gaseous B(vinyl)2, name: divinylboron by binary-encounter-Bethe (BEB) theory on Hartree-Fock orbitals with an ωB97M-V threshold (remark: not checked against measurements) -> total ionization cross section at an incident electron energy of 8 eV 0.403 Å², total ionization cross section at an incident electron energy of 10 eV 0.821 Å², total ionization cross section at an incident electron energy of 12 eV 1.36 Å², total ionization cross section at an incident electron energy of 15 eV 2.55 Å², total ionization cross section at an incident electron energy of 20 eV 4.89 Å², total ionization cross section at an incident electron energy of 30 eV 8.44 Å²
elementary step CH3CHCH* + * → CH3CCH* + H* on Ni(111) by rev-vdW-DF2 (remark: not checked against measurements) -> ΔrE for separately adsorbed species -0.64 eV
unsupported 6-cation-layer slab model of the rutile (P42/mnm) SnO2 (101) surface, NH3 adsorbed on both faces, 1 per 27 Å² on each by r2SCAN+rVV10 (remark: not checked against measurements) -> mean interplanar spacing of cation planes 1 and 2 over both film surfaces, indexed from each surface inwards 2.614 Å, mean interplanar spacing of cation planes 2 and 3 over both film surfaces, indexed from each surface inwards 2.666 Å, mean interplanar spacing of cation planes 3 and 4 over both film surfaces, indexed from each surface inwards 2.648 Å
TiN(111)/orthorhombic Hf0.5Zr0.5O2/TiN(111) stack with 5.6 additional O atoms per nm², mean line of the regular O atoms 3 to 5.5 Å from the metal in the orthorhombic Hf0.5Zr0.5O2 in a stack by PBEsol ΔSCF on r2SCAN geometries (remark: one small model of the interface; the oxide has a head-to-head domain wall; the oxide's binding energies are probably too high) -> binding energy of the oxygen 1s core level from the Fermi energy, calibrated using one experimental line 531.77 eV